First-principles data

Task: estimate the PBEsol+DMFT result for Mn₂Co₂Al₇ [C2/m] (ε_biax = -2% in the (001) plane).
Answer: largest lasting moment of a d shell in the paramagnet 1.430 μB, largest instantaneous moment of a d shell 2.312 μB and mass enhancement of the quasiparticles 2.565

Task: estimate the PBEsol+DMFT result for TaRh [Pmma].
Answer: largest lasting moment of a d shell in the paramagnet 0.065 μB, largest instantaneous moment of a d shell 1.255 μB and mass enhancement of the quasiparticles 1.034

Q: What does PBEsol+DMFT give for CrMn₂Cl₆ [C2/m]?
A: The largest lasting moment of a d shell in the paramagnet is 4.868 μB and the largest instantaneous moment of a d shell is 4.881 μB.

Task: estimate the PBEsol+DMFT result for CaFeRhP₂ [I-4m2].
Answer: largest lasting moment of a d shell in the paramagnet 0.414 μB, largest instantaneous moment of a d shell 1.739 μB and mass enhancement of the quasiparticles 1.359

Task: estimate the PBEsol+DMFT result for Ni7Pt [P4/mmm].
Answer: largest lasting moment of a d shell in the paramagnet 0.335 μB, largest instantaneous moment of a d shell 1.049 μB and mass enhancement of the quasiparticles 2.135

Task: estimate the PBEsol+DMFT result for CoCu₂In₃ [P-3m1].
Answer: largest lasting moment of a d shell in the paramagnet 0.199 μB, largest instantaneous moment of a d shell 1.348 μB and mass enhancement of the quasiparticles 1.304

Task: estimate the PBEsol+DMFT result for Cu₃SeF₈ [C222].
Answer: largest lasting moment of a d shell in the paramagnet 0.000 μB, largest instantaneous moment of a d shell 0.092 μB and mass enhancement of the quasiparticles 1.000

Q: What does PBEsol+DMFT give for Li4MnPd5 [P4/mmm] (remark: not the ground state)?
A: The largest lasting moment of a d shell in the paramagnet is 4.008 μB and the largest instantaneous moment of a d shell is 4.086 μB.

Q: What does PBEsol+DMFT give for PdO2F [C2221] (-3% biaxial strain in the (010) plane)?
A: The largest lasting moment of a d shell in the paramagnet is 0.702 μB and the largest instantaneous moment of a d shell is 1.271 μB.

Q: What does PBEsol+DMFT give for TaMoSi₃C₅ [R3m]?
A: The largest lasting moment of a d shell in the paramagnet is 0.141 μB, the largest instantaneous moment of a d shell is 1.744 μB and the mass enhancement of the quasiparticles is 1.041.

Q: What does PBEsol+DMFT give for MnFe6Al5 [Cmmm]?
A: The largest lasting moment of a d shell in the paramagnet is 2.331 μB and the largest instantaneous moment of a d shell is 2.799 μB.

Q: What does PBEsol+DMFT give for Rb₃TcH₆ [Fm-3m]?
A: The largest lasting moment of a d shell in the paramagnet is 2.098 μB and the largest instantaneous moment of a d shell is 2.375 μB.

Task: estimate the PBEsol+DMFT result for Mn2O3 [Ia-3].
Answer: largest lasting moment of a d shell in the paramagnet 3.927 μB and largest instantaneous moment of a d shell 4.005 μB

Q: What does PBEsol+DMFT give for Fe₇Ga [I4/mmm]?
A: The largest lasting moment of a d shell in the paramagnet is 2.271 μB and the largest instantaneous moment of a d shell is 2.577 μB.

Task: estimate the PBEsol+DMFT result for Zr₆MnSn₂ [P-62m] (external pressure of 6 GPa).
Answer: largest lasting moment of a d shell in the paramagnet 0.375 μB, largest instantaneous moment of a d shell 2.007 μB and mass enhancement of the quasiparticles 1.077

Task: estimate the PBEsol+DMFT result for MnCo4In3 [R-3m] (+0.5% biaxial strain in the (0001) plane).
Answer: largest lasting moment of a d shell in the paramagnet 3.608 μB and largest instantaneous moment of a d shell 3.755 μB

Task: estimate the PBEsol+DMFT result for Cs2RuCl5Br [I4mm].
Answer: largest lasting moment of a d shell in the paramagnet 1.758 μB and largest instantaneous moment of a d shell 2.140 μB

Q: What does PBEsol+DMFT give for CaLaMn₄As₄ [P4/mmm]?
A: The largest lasting moment of a d shell in the paramagnet is 3.470 μB and the largest instantaneous moment of a d shell is 3.640 μB.

Q: What does PBEsol+DMFT give for FeZn12 [Im-3]?
A: The largest lasting moment of a d shell in the paramagnet is 0.940 μB, the largest instantaneous moment of a d shell is 1.876 μB and the mass enhancement of the quasiparticles is 1.512.

Q: What does PBEsol+DMFT give for Bi₂RuNiO₆ [P4/mmm]?
A: The largest lasting moment of a d shell in the paramagnet is 1.754 μB and the largest instantaneous moment of a d shell is 1.991 μB.

Task: estimate the PBEsol+DMFT result for NiVO₄ [P2/c] (uniaxial ε_[010] = -2.25%, ε_⊥ = 0).
Answer: largest lasting moment of a d shell in the paramagnet 0.830 μB, largest instantaneous moment of a d shell 1.397 μB and mass enhancement of the quasiparticles 3.096

Task: estimate the PBEsol+DMFT result for Fe₃Si [Fm-3m].
Answer: largest lasting moment of a d shell in the paramagnet 2.298 μB and largest instantaneous moment of a d shell 2.577 μB

Task: estimate the PBEsol+DMFT result for FeCo₅Ga₄ [P4/mmm].
Answer: largest lasting moment of a d shell in the paramagnet 2.519 μB and largest instantaneous moment of a d shell 2.744 μB

Task: estimate the PBEsol+DMFT result for MnAu₈Cu₂ [C2/m].
Answer: largest lasting moment of a d shell in the paramagnet 3.900 μB and largest instantaneous moment of a d shell 3.980 μB